compound	symmetry	method	result
Cd2Rb2Te2Se	C2/m	r2SCAN+rVV10 shifted to the HSE06 gap	refractive index at long wavelengths 2.35; electronic permittivity 5.51; refractive index at 589 nm 2.62; birefringence at long wavelengths 0.097; birefringence at 589 nm 0.208; onset of direct absorption at 1 per μm 2.36 eV
V2TiSe4	Fdd2	r2SCAN meta-GGA	mean Bader basin volume (Ti) 10.0 Å³; mean Bader basin volume (V) 11.3 Å³; mean Bader basin volume (Se) 27.1 Å³